Calculated properties

CdHgZn2Te4 in Cm, +2% uniaxial strain along [010] by PBE+D3(BJ) => hole eff. mass (directional harmonic avg.) 0.097 m_e